## InMo3Te3 (P63/m)
r²SCAN with spin–orbit coupling results
remark: The undoped crystal's own electrons and holes change the coefficient by 10 μV/K or more up to 10²⁰ per cm³ at 300 K, up to 10²⁰ at 600 K and up to 10²⁰ at 900 K, and the second set's often at heavier doping and lower temperature too. Those values, of which some even have their sign reversed, hang on the overlap, and on giving electrons and holes the same relaxation time. r2SCAN can close a real gap
undoped a-axis Seebeck coefficient at 300 K: -10 uV/K
undoped a-axis Seebeck coefficient at 600 K: -37 uV/K
undoped a-axis Seebeck coefficient at 900 K: -65 uV/K
Seebeck coefficient along c at zero doping and T = 300 K: 23 uV/K
Seebeck coefficient along c at zero doping and T = 600 K: 3 uV/K
Seebeck coefficient along c at zero doping and T = 900 K: -5 uV/K

## Ba$_2$PtZrO$_6$ (Fm$\bar{3}$m, #225)
hybrid DFT (HSE06) results
electronic contribution to the dielectric constant: 5.09
refractive index n: 2.26
linear birefringence: 0.000
reflectance R (hν < E$_g$): 0.149
electronic polarizability: 19.1 Å³ per formula unit

## KCa4(BO3)3 (Ama2)
DFT (r2SCAN) results
remark: signs depend on the cell's orientation
electronic EO coefficient r$_{42}$^el: 0.27 pm/V
electronic EO coefficient r$_{51}$^el: -0.12 pm/V
electronic EO coefficient r$_{13}$^el: -0.12 pm/V
electronic EO coefficient r$_{23}$^el: 0.28 pm/V
electronic EO coefficient r$_{33}$^el: -0.12 pm/V

## K$_2$Ti(IO$_3$)$_6$ (R$\bar{3}$, #148)
DFT (r2SCAN) results
static dielectric constant: 19.5